1. gaseous AlCl3(thf), name: trichloro(tetrahydrofuran)aluminium: G0W0@ωB97X-D3(BJ)//ωB97X-D3(BJ) (remark: not checked against measurements) E_B of occupied level 20 (numbered from the HOMO, degenerate levels grouped) 24.4 eV, E_B of occupied level 21 (numbered from the HOMO, degenerate levels grouped) 25.2 eV, E_B of occupied level 22 (numbered from the HOMO, degenerate levels grouped) 26.5 eV, E_B of occupied level 23 (numbered from the HOMO, degenerate levels grouped) 33.9 eV